DFT results

SevenNet-0 (machine-learned potential) predicts that a Ni$_4$CuSe$_8$(001) slab (No. 216) (t$_{film}$ = 14.8 Å) has a surface energy γ of 0.2 J/m². HSE06 gives Zr4WGe3 (I4/mcm) a calculated bandgap of 0.0 eV.